DFT results

Within GGA-PBEsol, ferroselite (FeSe2) (at 8 GPa) is found to have a Voigt–Reuss–Hill shear modulus of 115.0 GPa, a Hill-averaged Young's modulus of 283.4 GPa, a Poisson's ratio νH in the Hill approximation of 0.232, a vL (polycrystal) of 6.492 km s⁻¹ and a S-wave velocity of the polycrystalline material of 3.833 km s⁻¹.
Within PET-OMAD-S (machine-learned potential), HfMoSi [Fmmm] is found to have a Voigt–Reuss–Hill shear modulus of 95.37 GPa, a Hill-averaged Young's modulus of 241.9 GPa, a Poisson's ratio νH in the Hill approximation of 0.268, a vL (polycrystal) of 5.342 km s⁻¹, a S-wave velocity of the polycrystalline material of 3.007 km s⁻¹ and an elastic-constant Debye temperature TD of 396.3 K.
TiVB4 [Immm] was studied in PET-OMat-S (machine-learned potential), where its Voigt–Reuss–Hill shear modulus equals 244.8 GPa, its Hill-averaged Young's modulus equals 563.0 GPa, its Poisson's ratio νH in the Hill approximation equals 0.150, its vL (polycrystal) equals 11.13 km s⁻¹, its S-wave velocity of the polycrystalline material equals 7.146 km s⁻¹ and its elastic-constant Debye temperature TD equals 1159 K.
Hf2TiAlC4 [Pmmm] was studied in SevenNet-l3i5 (machine-learned potential), where its Voigt–Reuss–Hill shear modulus equals 147.0 GPa, its Hill-averaged Young's modulus equals 355.9 GPa, its Poisson's ratio νH in the Hill approximation equals 0.211, its vL (polycrystal) equals 6.820 km s⁻¹, its S-wave velocity of the polycrystalline material equals 4.129 km s⁻¹ and its elastic-constant Debye temperature TD equals 601.0 K.